First-principles data

r2SCAN+rVV10 predicts that rhombohedral Hf₅P₂Te₄ (R-3m) has a formation energy from the elements of -1.09 eV/atom.
r2SCAN predicts that monoclinic Al₇Pt₄Ca₃ (C2/m) has a formation energy from the elements of -0.93 eV/atom.
r2SCAN+rVV10 predicts that K2PtI2Br4 (I4/mmm) has a formation energy from the elements of -1.04 eV/atom.
r2SCAN+rVV10 predicts that orthorhombic LiRb₂CsO₂ (Pnnm) has a formation energy from the elements of -1.31 eV/atom.
r2SCAN gives tetragonal Cu₃NiZr₂Si₄ (P-4m2) a formation energy from the elements of -0.61 eV/atom.
r2SCAN predicts that cubic K₆O₅AsCl (F-43m) has a formation energy from the elements of -1.72 eV/atom.
r2SCAN+rVV10 predicts that monoclinic IrBa₄Se (C2/m) has a formation energy from the elements of -0.84 eV/atom.
r2SCAN gives tetragonal SnPd₉Mn₂ (P4/mmm) a formation energy from the elements of -0.40 eV/atom.